Simulation summary

Compound & Symmetry & Functional & Result \\
\hline
Mg$_{4}$Pd$_{2}$Cu & R$\bar{3}$m & r2SCAN & interband contribution to ε$_{2}$ at 3 eV 6.6; interband contribution to ε$_{2}$ at 5 eV 3.5 \\
MgZn2-type TmRe$_{2}$ & - & r2SCAN & thulium 5d occupation number per atom 2.2; band center ε_5d − E$_{F}$ of occupied Tm states -2.39 eV; rhenium 5d occupation number per atom 5.9; band center ε_5d − E$_{F}$ of occupied Re states -2.84 eV \\